DFT results

Within r2SCAN, an extra Sc atom in fluorosilicate glass (SiOF) with 7% F (charge +3, mean over cells' lowest sites) (remark: this method missed its lab check; the glass is a bond-switching model) is found to have a nearest-neighbor distance of Sc of 2.11 angstrom.